Calculations on Tl$_{2}$SnTeO$_{6}$ in P$\bar{3}$1c with r²SCAN+rVV10 yield an electron effective mass of 1.40 m_e.